Calculations on WHfS<sub>2</sub>Te<sub>2</sub> in P-3m1, #164 with EV93 yield an average DOS within approximately ±0.4 eV of the Fermi level of 0.464 states/eV per atom.